Q: What does r2SCAN+rVV10 give for TlLiAs2O6 in No. 147?
A: The shear modulus G is 36 GPa and the Young's modulus of elasticity is 90 GPa.

Q: What does r2SCAN+rVV10 give for vacancy-ordered double perovskite PdRb2I6?
A: The D_calc is 5.00 g cm⁻³, the formation energy with respect to competing phases is -10 meV atom⁻¹, the cohesive energy per atom is 2.53 eV atom⁻¹ and the total DOS at the Fermi energy is 0.16 per eV per atom.

In the lab, VBiO4 (pucherite, Pbcn) shows a density of 6.69 g/cm³.
Task: estimate the r2SCAN+U+rVV10 result for tetragonal scheelite VBiO4.
Answer: D_calc 7.13 g cm⁻³ and formation energy with respect to competing phases -67 meV atom⁻¹

Q: What does r2SCAN give for Fe3Sr2O3Se2 in No. 55?
A: The volume per atom is 16 Å3/atom.